When a (010) slab of GaNi6Ge2Sb (space group #26) is calculated with PET-MAD, on structures that it relaxed and DFT didn't (remark: on (010), next to Ni), the barrier to splitting adsorbed H2 by a learned potential, which relaxed the structures is 0.17 eV, the transition-state energy for splitting H2 by a learned potential, which relaxed the structures is -0.04 eV and the energy of H2's fragments side by side by a learned potential, which relaxed the structures is -0.96 eV.